Q: What does r2SCAN meta-GGA give for missing O atom with H added, near the boundary of amorphous Al2O3 on amorphous InGaZnO4 (depth in a-Al2O3 = 5.1 Å, relative to interface 1) (remark: one site in one model; not checked against measurements)?
A: The dissociation energy for release of a free H atom, defect charge q = +1 in both initial and final states is 3.91 eV.